Formula & Space group & Case & Method & Remark & Result & measured \\
\hline
orthorhombic Sc$_{3}$GaO & Pmmm, No. 47 & - & LDA (VWN) & - & N(E) within ~0.4 eV of E$_{F}$ 0.593 states/eV per atom & - \\
Zn2SeTe & Pmm2 & Cl substituting for Se (site 2 of 2), 1 in 6 & SCAN+rVV10 & - & theoretical largest energy gap near the Fermi level 0.801 eV; theoretical HOMO-LUMO gap 0.000 eV & undoped ZnSe0.5Te0.5 (alloy, F-43m): band gap 2.12 eV \\
CrFe2Ni5 & I4/mmm & neutral Fe-on-Ni antisite (next to 4 Fe and 8 Ni), 32-atom cell & DFT-PBEsol & doubtful & N(E) within ~0.4 eV of E$_{F}$ 0.988 states/eV per atom; spin polarization ratio near the Fermi energy -50.40 %; M$_{tot}$ per cell 22.4 μB; largest local spin magnetic moment μ$_{spin}$ 2.649 μB & - \\
hexagonal VRh$_{3}$ & P6$_{3}$/mmc, No. 194 & (0001) surface, 6.4 Å thick & r²SCAN+rVV10 & - & surface formation energy 2.87 J/m2 & - \\
tetragonal MgPt$_{8}$ & I4/mmm, No. 139 & (110) surface, 5.9 Å thick & HISS & - & theoretical band gap 0.00 eV & - \\
orthorhombic dicalcium stannate & Pbam, No. 55 & Sn-site Pt (Pt$_{\mathrm{Sn}}$), on 1 of 4 sublattice sites & PET-OMat-S (machine-learned potential) & - & energy of substitution 3.39 eV & - \\
monoclinic FeCo$_{2}$ & C2/m, No. 12 & (110) surface, 10.2 Å thick & hybrid DFT (HSE06) & - & theoretical band gap 0.00 eV & - \\
monoclinic Ta$_{3}$WS$_{7}$Se & Cm, No. 8 & neutral Ta monovacancy (V$_{\mathrm{Ta}}$) (site 3 of 3), supercell size: 36 atoms & r²SCAN+rVV10 & - & average nearest-neighbor outward relaxation at the defect site 0.010 Å; largest atomic shift in the host crystal 0.071 Å & - \\
monoclinic Ga$_{3}$AlP$_{2}$Sb$_{2}$ & Pm, No. 6 & neutral P antisite on the Sb site (P$_{\mathrm{Sb}}$) (next to 4 Ga), supercell size: 32 atoms, reference: pure elements & DFT-PBEsol & - & ΔE$_{f}$ -0.57 eV & - \\
Ba3CaLa2Nb2O12 & Pm & - & BLYP & doubtful: it includes the strain energy of another functional's geometry & mixing enthalpy with respect to C2/m Ba$_{2}$LaNbO$_{6}$ and C2/m Ca$_{2}$LaNbO$_{6}$ 22.05 meV/atom & - \\
V5Sn & Cmmm & (100) surface, 8.7 Å film & DFT (LDA) & - & vacuum work function 5.14 eV & - \\
Sc2IrCo3 & R-3m & neutral Sc vacancy, 24-atom cell & PBEsol+SOC & - & N(E) within ~0.4 eV of E$_{F}$ 1.212 states/eV per atom; M$_{tot}$ per cell 7.928 μB; largest local spin magnetic moment μ$_{spin}$ 0.762 μB; maximum absolute local orbital moment 0.060 μB & - \\
orthorhombic mercury(II) selenide & Pmn2$_{1}$, No. 31 & (110) surface, 7.8 Å thick & DFT (r2SCAN) & - & ionization potential 5.61 eV & HgSe (F-43m): ionisation energy 5.8 eV (photoelectric threshold) \\
rhombohedral Ba$_{2}$SrV$_{2}$O$_{8}$ & R-3m, No. 166 & - & MS0 & doubtful: it includes the strain energy of another functional's geometry & mixing enthalpy with respect to R-3m Ba$_{3}$V$_{2}$O$_{8}$ and R-3m Sr$_{3}$V$_{2}$O$_{8}$ 13.76 meV/atom & - \\
trigonal Ag$_{2}$TeI$_{6}$ & P-31m, No. 162 & - & GW (G0W0 from r²SCAN) & - & theoretical min. direct gap 2.369 eV & - \\
Ag2AuGaF6 & C2/m & neutral O interstitial, 30-atom cell & PBEsol+U & doubtful & theoretical largest energy gap near the Fermi level 0.270 eV & - \\